| Crystal | Space group | Method | Remark | Total energy with respect to the Pna21 structure [meV/atom] |
|---|---|---|---|---|
| MgSiN2 | R-3m | DFT (PBE) | - | 280.9 |
| ZnGeN2 | P21/c | WC | doubtful: it includes the strain energy of another functional's geometry | 79.25 |